PBEsol+DMFT at 600 K, paramagnetic gives K1 Mn2 P1 Se1 [No. 107] (double counting: following, kelvin: 600) a paramagnet's gap by DMFT of 1.5 eV, a paramagnet's largest lasting local moment along one axis by DMFT of 4.6 μB and a largest instantaneous local moment along one axis by DMFT of 4.62 μB.
r²SCAN, for the best-conducting or the mean polarisation predicts that the Ca-Mg-Ga compound CaMgGa [No. 62] has an energy of the lowest plasmon for the best-conducting or the mean polarisation of 11.86 eV.